* Cu1 Lu1 O2 Y1 (space group I4mm): DFT (PBEsol) (remark: without LO-TO splitting) ω_max(Γ) 552 cm⁻¹
* Gd3 S1 Sc1 (space group Pm3̄m): r2SCAN meta-GGA (remark: without LO-TO splitting) ω_max(Γ) 324 cm⁻¹
* La3Au (space group P4/mmm): PET-OMat-S (machine-learned potential) cell volume per atom 31.8 A^3/atom
* Pt2 Rh1 Ta3 (space group P4/mmm): DFT-LDA density of states within about 0.2 eV of the Fermi energy 0.638 states/eV per atom